Computed values

| formula | space group | method | effective mass of electrons [mₑ] |
|---|---|---|---|
| Pb$_5$S$_4$Se | I4/m | DFT-r2SCAN | 0.17 |
| CsBaHgBi | F-43m | DFT-HSE06 | 0.18 |